V_Si near the polar-face nitrided SiO2–4H-SiC interface, 0.6 Å into the 4H-SiC from interface 1, the Si face, (0001), of 4H-SiC against nitrided SiO2, at a site bonded to 3 C + 1 N, Fermi level at the VBM of 4H-SiC, against Si by HSE06 (remark: one site in one model; a broken-symmetry spin state; not checked against measurements) → formation energy for a defect charge of -1 9.85 eV
gaseous IrFCl, name: chlorofluoroiridium by binary-encounter-Bethe (BEB) theory on G0W0 levels//ωB97X-D3(BJ) (remark: not checked against measurements) → maximum total electron-impact ionization cross section 10.0 Å², electron impact energy at maximum σ_ion 82 eV
NbSi2 (niobium disilicide) (space group P6222, No. 180), unsupported (0001) film with a thickness of 1.32 nm, made, 6-monolayer film, J ∥ [10-10], 300 K by PBEsol + non-self-consistent spin-orbit coupling on rescaled r2SCAN geometries (remark: not checked against measurements) → ballistic conductance normalised to width 7.25 G₀/nm, ballistic conductance per unit area 0.428 ×10¹⁵ S/m², ballistic conductance per unit area relative to bulk 1.23, ratio of electrical conductivity to that of the bulk for a common constant relaxation time 0.849
MoSi2 (moly disilicide) (space group I4/mmm, No. 139), O_i migration, O adjacent to 2 Si and 1 Mo at the highest saddle for diffusion parallel to the (001) plane by r2SCAN → QTAIM atomic charge q(O) -1.66 e, oxygen atomic volume V from Bader partitioning 9.3 Å3
rutile germanium(IV) oxide, vanadium-for-germanium substitution, charge -1, spin 1, about D2h symmetry, nucleus: V with 6 O at 1.97 Å, part of the defect and with the most spin by DD-PBE0 on HSE06 geometries (remark: transition-metal guests' couplings missed their lab check; the orbital term is left out, and may be large) → isotropic hyperfine constant a_iso of vanadium-51 -124 MHz, vanadium-51 axial hyperfine parameter b (with A∥ = a + 2b) 35.5 MHz
gas-phase dissociation Se(NH2)(NEt2) → Se(NEt2) + NH2 by r2SCAN-D4//ωB97X-D3(BJ) (remark: not checked against measurements) → bond cleavage energy at 0 K 1.97 eV
sapphire (aluminum(III) oxide), hydrogen at an interstitial site next to a zinc-for-aluminum substitution, total magnetization (μB): 0 for q = 0, 1 for q = -1, metastable minimum for q = 0 by r2SCAN (remark: one charge is never the lowest (negative U); from an extrapolated curve; such values missed their lab check) → ΔE_rel at q = -1, initial geometry q = 0 3.53 eV
one Sr atom on free-standing monolayer 1T-PtSe2 with one Se vacancy in the upper face, where it lands from above, in a periodic sheet of 47 atoms by HSE06+rVV10 on r2SCAN+rVV10 geometries → highest occupied level relative to vacuum on the atom side -5.07 eV, E_LUMO − E_vac (atom side) -4.11 eV
amorphous solid Ir24Ta36N40, melt-and-quench method by PBEsol (remark: its elements have begun to separate, so it may depend on the cell's size; a learned potential made the glass) → Ir–Ir distance of closest approach 2.49 Å, minimum Ir–Ta pair distance r_min 2.42 Å, minimum Ir–N pair distance r_min 1.94 Å, Ta–Ta distance of closest approach 2.80 Å, minimum Ta–N pair distance r_min 1.88 Å, N–N distance of closest approach 2.35 Å
reaction Pt(CH3)2(CO)2* → Pt(CH3)2(CO)* + CO* on Si-terminated PtSi(011) (axes b < a < c) precovered with 15.8 Si per nm², slab area 1.58 × 10⁻¹⁴ cm² per cell by harmonic transition-state theory on RPBE//rev-vdW-DF2 (remark: the surface itself rearranges; the search may have missed a lower arrangement of the layer; may be too fast, as any rise to the separated fragments isn't counted) → decadic logarithm of the forward rate coefficient in s⁻¹ at 200 °C 7.8, decadic logarithm of the forward rate coefficient in s⁻¹ at 300 °C 8.9, decadic logarithm of the forward rate coefficient in s⁻¹ at 400 °C 9.7, log10 of the reactive sticking coefficient at 300 °C -9.2
Au solute atom in the [001]-tilt Σ5 (210) symmetric grain boundary of bcc Mo, one impurity atom per 0.89 nm² by r2SCAN (remark: not checked against measurements) → E_seg^FS (substitutional site in bulk Mo → as-cleaved surface site, negative = bound) -1.65 eV
interstitial O near the interface of amorphous Al2O3 on amorphous In3GaZn2O8, 6.2 Å into the amorphous In3GaZn2O8 from interface 2, bonded to 1 In + 2 O at charge +2, bonded to 2 In + 1 Zn at charge -2 by HSE06 (remark: one site in one model; shallow levels aren't counted; the defect moves or rebonds away from this site; its depth differs with its charge) → thermodynamically stable charge state with E_F at the valence band maximum of amorphous In3GaZn2O8 2 e, q(E_F = E_CBM), a-In3GaZn2O8 -2 e
the gas-phase protolysis NbClF4 + HCl → NbCl2F3 + HF by r2SCAN-D4//ωB97X-D3(BJ) (remark: the same calculation in ωB97M-V missed its lab check on transition metals' reaction enthalpies) → 298 K reaction enthalpy 31.1 kJ mol⁻¹
wurtzite gallium mononitride, beryllium at an interstitial site next to a manganese-for-gallium substitution, charge +2, Cs symmetry, local vibrational mode: the 2nd highest of 7 by HSE06 at r2SCAN's lattice → ω_harm 836 cm-1
an O vacancy near the interface of SiO2 on the polar faces of GaN, 6.1 Å into the amorphous SiO2 from interface 1, the Ga face, (0001), of GaN against SiO2, total charge 0, reaction: Si-Si + H2 → Si-H + H-Si by r2SCAN (remark: one path at one site in one model; may include a change elsewhere in the stack; only H's modes are counted; not checked against measurements) → zero-point energy of the transition state minus that of the reactant state, with hydrogen 0.051 eV, change in forward barrier height due to zero-point energy, deuterated 0.036 eV, ZPE correction to the reverse activation energy (H) -0.084 eV, ZPVE correction to the reverse reaction barrier with D -0.059 eV, ZPE correction to the reaction energy (H) 0.134 eV, zero-point vibrational energy (ZPVE) correction to the energy of reaction, deuterium case 0.095 eV
a free-standing (001) film of 6 cation layers cut from polar orthorhombic (Pca21) HfO2, polar axis c, 1×2 cell, with 2 × (OH⁻ added on the positive face and H⁺ added on the negative face), doped with 2 N for O and 1 O vacancy per 52 Å² cell, dopants in the outermost cation layer at the polarization's positive face by r2SCAN on r2SCAN+rVV10 geometries (remark: not checked against measurements; includes a lasting rearrangement of the host; sensitive to the arrangement of H) → change in vacuum-level discontinuity on dopant incorporation (surface with positive polarization charge minus surface with negative polarization charge) 0.16 eV
cubic scandium sesquioxide (space group Ia-3, No. 206), zirconium-for-scandium substitution next to an aluminum-for-scandium substitution, charge -1, on the Sc site with 6 O at 2.12 Å and the Sc site with 6 O at 2.08 to 2.16 Å, atom: O with 1 Al at 1.99 Å, 2 Sc at 2.12 to 2.18 Å and 1 Zr at 2.22 Å, 2.0 Å from the defect by r2SCAN → net Bader charge on O in the ground state -1.46 e, Bader charge difference Δq of O (defective minus pristine crystal) -0.08 e
initially bare Nb(110), after adsorbing 3.3 I per nm², 0.92 nm² cell by r2SCAN+rVV10 (remark: from a provisional projection) → mean ICOHP of the intact Nb–Nb back bonds before modification, for surface Nb bonded to 1 I of the added atoms -2.13 eV, mean ICOHP per intact Nb–Nb back bond in the modified surface, surface Nb carrying 1 added I -2.04 eV
S-covered Ag(111) at a coverage of 1.2 S atoms/nm², starting from the clean surface, reaction 1/2 S2(g) → S(surface), periodic surface cell, 0.86 nm² in area by rev-vdW-DF2//r2SCAN+rVV10 (remark: r2SCAN+rVV10 missed its lab check) → average reaction energy from zero to this coverage -1.25 eV
amorphous In-Zn oxide (In:Zn = 5:1), 102 O atoms, defect-free, quenched sample 5 by r2SCAN (remark: such values missed their lab check; a learned potential made the glass) → mean absolute ¹⁷O quadrupolar coupling constant C_Q over all sites 2.92 MHz, mean absolute ¹⁷O C_Q of the 28 OM3 sites (M = metal) 4.46 MHz, mean absolute ¹⁷O C_Q of the 73 OM4 sites (M = metal) 2.35 MHz
VN (space group P-6m2), Au migration by the vacancy mechanism, on V's site, paired with a vacancy of V by r2SCAN (remark: a structure wasn't relaxed in its final electronic state) → gold Bader net charge in the minimum-energy state 0.37 e, Au magnetic moment in the lowest-energy configuration 0.02 μ_B, relaxation volume Ω_rel of the lowest-energy state 6.2 Å3, closest Au-N contact in the lowest-energy structure 2.05 Å
encounter complex in the gas-phase protolytic reaction of Sc(NH2)2Br with NH3 yielding Sc(NH2)3 and HBr, spin-zero state by ωB97X-D3(BJ) → scandium–bromine distance for the bond that the reaction cleaves 2.52 Å, Sc–Br Mayer BO (bond cleaved in the reaction) 0.86, hydrogen–nitrogen distance for the bond that the reaction cleaves 1.02 Å, H–N Mayer BO (bond cleaved in the reaction) 0.96, Sc-N internuclear distance for the bond formed in going from reactants to products 2.30 Å, Mayer bond order (MBO) of the Sc–N bond created during the reaction 0.35
one additional C atom incorporated in an amorphous Ta50N32O18 matrix, mean across simulation boxes, uncorrected for zero-point motion by PBEsol on rescaled r2SCAN geometries (remark: not checked against measurements; a most stable site has a host atom moved to another place, and a lower one may have been missed; a cell of the glass isn't fully settled; the settled glass's own saddles weren't calculated, which makes the barrier unsure; leaves out a cell with no converged saddle; for H in metallic glasses such barriers are mostly above the measured ones; a learned potential made the glass) → activation barrier for diffusion 3.66 eV
reaction in water in which H2O2 oxidizes the Si–H bond of SiH(SiH3)2–H (a molecular model of silicon), microsolvated by 6 additional H2O, c(etchant) = 1 mol/L, oxidation in multiple steps by B3LYP-D4/C-PCM (remark: this method missed its lab check) → Gibbs free energy increase at 25 °C between the two points that define the ωB97M-V barrier 139.0 kJ mol⁻¹
Al3Ru2 (space group I4/mmm, No. 139), vacancy-assisted potassium migration, on the Ru sublattice, in a pair with one Ru vacancy by optB86b-vdW on r2SCAN geometries (remark: not checked against measurements; activation energies built on it missed their lab check) → E_m in the (001) plane 4.09 eV, upper bound on the 3D migration barrier 7.99 eV, peak energy of the highest impurity–vacancy exchange step, measured from the most strongly bound impurity–vacancy pair 4.09 eV
bare Cu(111) surface, C atom (in C3H9Si; bonded to 3 H and Si; one of 3 alike) of the adsorbed product of the step SiHMe3 → SiMe3* + H*, 1.14 nm⁻² coverage by r2SCAN ΔSCF on r2SCAN+rVV10 geometries (remark: not checked against measurements; the product may have lower forms) → core-level C 1s binding-energy shift (relative to C bonded to 3 H and Si in gaseous SiHMe3, after adding the adsorbate-free surface's work function) -1.51 eV, initial-state part of the C 1s shift (relative to C bonded to 3 H and Si in gaseous SiHMe3, after adding the adsorbate-free surface's work function) 0.80 eV, final-state (screening) part of the C 1s shift (relative to C bonded to 3 H and Si in gaseous SiHMe3, after adding the adsorbate-free surface's work function) -2.31 eV
O vacancy near the interface of SiO2 on relaxed Si0.25Ge0.75(001), d = 5.4 Å from interface 1 into a-SiO2, local coordination 2 × Si by HSE06 (remark: one site in one model; shallow levels aren't counted) → stable charge state across the Si0.25Ge0.75 band gap 0.00 e
amorphous Ga-Zn oxide (Ga:Zn = 2:1), Ga atom (bonded to 5 O; 3.78 Å from the defect) at interstitial H (charge -1; as a hydroxyl; nearest metals Zn at 2.3 Å, Ga at 2.5 Å, Ga at 3.1 Å, Zn at 3.4 Å and Ga at 3.4 Å) by LAK on r2SCAN geometries (remark: such values missed their lab check; a learned potential made the glass; metals trap two of the electrons) → ⁷¹Ga C_Q -10.8 MHz
O-vacancy defect near the interface of an amorphous La2O3 film on amorphous HfO2, d = 3.2 Å from interface 1 into a-HfO2, local coordination 4 × Hf by HSE06 (remark: one site in one model; a metastable level; the glass itself may hold the carrier; the defect moves or rebonds away from this site; not converged with the cell's size; a lower structure may be missing; this method missed its lab check; includes rebonding) → Franck–Condon (vertical) transition level from charge +1 to +2, above E_v of a-La2O3 1.85 eV, mass-weighted distortion ΔQ (+2/+1) 14.9 amu^½ Å
4H-SiC (space group P63mc), Ga on Si's site next to Mg on Si's site, 4H polytype, charge 0, spin 3/2, on the hexagonal site of Si and the quasi-cubic site of Si, about Cs symmetry, nucleus: Si with 4 C at 1.82 to 1.89 Å, 1.82 Å from the atom with the most spin, mean of 2 alike by HSE06 (remark: the isotropic part lacks core polarization) → isotropic ²⁹Si hyperfine parameter A_iso 10.7 MHz, anisotropic part b of the silicon-29 hyperfine interaction (where A∥ = a + 2b) -0.36 MHz
hydroxylated wurtzite ZnO(0001), with 5.6 bridging OH per nm², band of the Hf-Cl stretch of Cl bonded to Hf (one mode per cell) at the reacting site after the step O-H* + HfCl4 → O-HfCl3* + HCl, 1.1 nm² cell by rev-vdW-DF2 (remark: not checked against measurements; the slab has an unscreened polarization field; the product may have lower forms) → per-cell infrared absorption intensity for light polarized normal to the surface 37 km/mol
amorphous ternary oxide containing indium and gallium in a mole ratio of 1 to 5, O atom (neighbours Ga at 1.85 Å (which has 4 O), Ga at 1.91 Å (4 O), Ga at 1.96 Å (4 O); 2.23 Å from the defect) at an O vacancy (charge +2; the missing O was bonded to 3 Ga; nearest metals Ga at 1.8 Å, Ga at 2.3 Å, Ga at 2.4 Å, Ga at 2.5 Å and In at 3.5 Å), broadening of 1 eV, energy axis shifted so the ZnO peak matches experiment by LAK with a full core hole on r2SCAN geometries (remark: such values missed their lab check; a learned potential made the glass) → O K-edge absorption threshold (taken at a cross-section of 0.25 Mb) 532.93 eV, centroid energy of the O K-edge absorption spectrum between 528 and 548 eV 538.53 eV, E_peak (O K-edge XAS, peak 1 of 2) 534.2 eV, energy of the 2nd of 2 maxima in the oxygen K-edge X-ray absorption spectrum 539.9 eV